compound  symmetry  observed  functional  bulk modulus B0 [GPa]
Mg3Fe2H14  #81  -  DFT-r2SCAN  54
Li4TaO4  I4/m  -  DFT-r2SCAN  83
Re5Os4B  P63/mmc  -  DFT-r2SCAN  402
Cu3FeGaRh3O9  #156  -  r2SCAN+U+rVV10  193
CuSc2S4  #227  -  DFT-r2SCAN  82
ZrMn2CoIr4Ga2  #123  -  DFT-r2SCAN  218
K2Mn7Fe4O20(OH)2  #1  -  r2SCAN+U  149
LaZnPO  #129  -  DFT-r2SCAN  80
andalusite (Al2SiO5)  -  bulk modulus 162 GPa (andalusite, 298 K, adiabatic, isotropic average)  DFT-r2SCAN  159
Ti2CN  #166  -  DFT-r2SCAN  281
CuCoSe2  #8  -  DFT-r2SCAN  69
KCaGd3Y2O5Cl6  #157  -  DFT-r2SCAN  28
TaNbO4  #109  -  DFT-r2SCAN  264
ScSnO2  R-3m  -  DFT-r2SCAN  128
Ti3Fe4Ge6  #11  -  DFT-PBEsol  139
Hf3Co4Ru2Sn3  #139  -  DFT-r2SCAN  182